Computed values

We ran SCAN+rVV10 on an In substitutional on Al (site 2 of 2) in monoclinic hafnium niobium aluminum carbide Hf4Nb2Al3C3 in No. 15 (1/6 substitution) and found that its density of states within about 0.4 eV of the Fermi energy is 0.332 states/eV per atom.
When a Zn substitutional on Pt in fluorite-type platinum dialuminide (1/8 substitution) is calculated with HSE12s, the density of states within about 0.4 eV of the Fermi energy is 0.327 states/eV per atom.
We ran DFT (LDA) on an In substitutional on Sn in tetragonal tin germanide SnGe2 in No. 141 (1/10 substitution) and found that its density of states within about 0.4 eV of the Fermi energy is 0.154 states/eV per atom.
We ran DFT (PBEsol) on orthorhombic Au-Mg compound Au3Mg4 in No. 69 and found that its density of states within about 0.4 eV of the Fermi energy is 0.316 states/eV per atom.